First-principles data

Within ωB97X-D3(BJ), gaseous FeI(CO)⁺ (quintet, cation of: carbonyliodoiron) is found to have a Hirshfeld partial charge on iron of 0.62 e, a Hirshfeld partial charge on iodine of 0.07 e, a net Hirshfeld charge on coordinated CO of 0.32 e, a Hirshfeld atomic spin population of iron of 3.65, a Hirshfeld atomic spin population of iodine of 0.29 and a Hirshfeld spin population on the carbonyl ligand of 0.05.
Within harmonic transition-state theory on rev-vdW-DF2, the reaction Ni(CH2CHCH2)* + H* → Ni* + CH3CHCH2* on Ni-terminated δ-Ni2Si(100) (axes b < a < c) (remark: this method missed its lab check on barriers; the saddle is only one stage's, and another may be higher; DFT didn't follow the whole path) is found to have a log10 of the forward rate constant in site⁻¹ s⁻¹ at 200 °C and unit coverages of 8.2, a log10 of the forward rate constant in site⁻¹ s⁻¹ at 300 °C and unit coverages of 9.0, a log10 of the forward rate constant in site⁻¹ s⁻¹ at 400 °C and unit coverages of 9.6 and a log₁₀(k_−1/s⁻¹), reverse step, per site with θ = 1 for each reacting adsorbate, T = 300 °C of 7.9.
the gas-phase reaction GaMe2(OiPr) → GaMe2(OH) + propene was studied in transition-state theory on r2SCAN-D4//PBE0-D3(BJ) (remark: not checked against measurements), where its log10 of the first-order rate coefficient at the high-pressure limit, in s⁻¹, at 200 °C equals -13.2, its log10 of the first-order rate coefficient at the high-pressure limit, in s⁻¹, at 300 °C equals -8.5 and its log10 of the first-order rate coefficient at the high-pressure limit, in s⁻¹, at 400 °C equals -5.1.
Within r2SCAN-D4//ωB97X-D3(BJ), the gas-phase EI fragmentation ReOF2 + e⁻ → [ReOF]⁺ + F + 2e⁻ (remark: not checked against measurements) is found to have a thermodynamic threshold energy at 0 K of 14.64 eV.
Within optB88-vdW//rev-vdW-DF2, the reaction tmeda* → CH3N(CH3)CH2CHN(CH3)CH3* + H* on Ni/Si-terminated NiSi(010) (axes b < a < c) (tmeda: tetramethylethylenediamine) (remark: not checked against measurements) is found to have an energy of reaction with all species adsorbed separately of -0.75 eV.
Within r2SCAN on HSE06 geometries, interstitial O in β-Ga2O3 (C2/m) (charge -1, spin 1/2, about Ci symmetry, nucleus: Ga with 6 O at 1.93 to 2.15 Å, 2.53 Å from the atom with the most spin, mean of 2 alike) (remark: this charge is never the stable one; the isotropic part lacks core polarization; in a test radical the isotropic part was over 25% off the all-electron value) is found to have a ⁶⁹Ga isotropic hyperfine coupling of -30.6 MHz and a dipolar hyperfine coupling T(⁶⁹Ga) (A∥ = A_iso + 2T) of -0.87 MHz.
the gas-phase dissociative ionization e⁻ + BMe3(AsH3) → BMe2(AsH3) + CH3⁺ + 2 e⁻ was studied in CCSD(T)//ωB97X-D3(BJ) (remark: not checked against measurements), where its thermodynamic threshold energy at 0 K equals 13.79 eV.
Within LAK, an a-Ta2O5 dielectric layer contacted on both sides by TiN(001) (remark: one small model of the interface) is found to have an excess Bader electrons on the electrode per unit interface area of -1.44 per nm².
the aqueous cleavage of the Hf-O bond of Hf(OH)3-OAl(OH)2(H2O) (a cluster model of doped or mixed HfO2) by HF (3 added explicit waters, c(etchant) = 1 mol/L, via initial addition of the new group to the metal) was studied in PBE0-D3(BJ)/SMD//B3LYP-D4 (remark: this method missed its lab check; the metal has fewer neighbors than in many solids, so may react far more easily than its film; the metal may hold too few waters; ωB97M-V's barriers on metals are below measured ones; forms with a further bridge, which can be much lower, were left out), where its maximum Gibbs energy rise from the reactants or any minimum to a later transition state at 25 °C equals 52.7 kJ mol⁻¹ and its log₁₀(k_TST/s⁻¹) per bond (25 °C, [etchant] = 1 M) equals 3.6.
Within PBEsol, randomly placed Al atoms on Sc sites in Al3Sc (Pm-3m) (2.9 per 100 lattice sites, or 12% of the Sc sites) is found to have a typical dNN(Sc–Sc) of 4.03 Å, a typical shortest Sc–Al distance for each Sc atom of 2.86 Å and a typical dNN(Al–Al) of 2.87 Å.
SiMe(NMe2)3 adsorbed on hydroxylated α-Al2O3(0001), with 15.3 bridging OH per nm² (coverage 0.73 per nm², intact) was studied in rev-vdW-DF2//r2SCAN+rVV10 (remark: not checked against measurements), where its adsorption energy E_ads (negative = exothermic) equals -0.70 eV.
Within harmonic transition-state theory on rev-vdW-DF2, HCOOH* decomposition to CHOH* + O* over Ru(0001) in the presence of coadsorbed ethylcyclopentadienyl (EtCp) at 1.3 nm⁻² (surface cell area 1.59 nm²) (remark: this method missed its lab check on clean surfaces' barriers) is found to have a log10 of the forward rate constant in s⁻¹ at 200 °C of 6.1, a log10 of the forward rate constant in s⁻¹ at 300 °C of 7.1 and a log10 of the forward rate constant in s⁻¹ at 400 °C of 7.9.